First-principles data

AlB5N6 (C2), (100) surface, 7.9 Å film / r2SCAN+rVV10 / electron affinity χ 4.43 eV
CdI2-type SiS2, freestanding sheet, layer number N = 1 / HISS / electron affinity χ 4.68 eV
BaSe2S (P-421m, no. 113), (100) slab, t_film = 10.6 Å / HSE03 / electron affinity χ 3.65 eV
Bi2SSeI2 (Pm, no. 6), freestanding sheet, layer number N = 1 / HSE06+D3 (remark: doubtful) / electron affinity χ 4.31 eV
Sc2GeTe4 (P-1, no. 2), (001) slab, t_film = 12.8 Å / r2SCAN+SOC / electron affinity χ 4.64 eV
ordered Rb0.5Li0.5Cl (Cmcm, no. 63), (100) slab, t_film = 6.1 Å / HSEsol / electron affinity χ 1.38 eV
WN2 (P6422, no. 181), (10-11) slab, t_film = 11.9 Å / HSE06 / electron affinity χ 4.60 eV
Al2InSc2N5 (Imm2, no. 44), (010) slab, t_film = 6.6 Å / r2SCAN+D3(BJ)-ATM / electron affinity χ 2.28 eV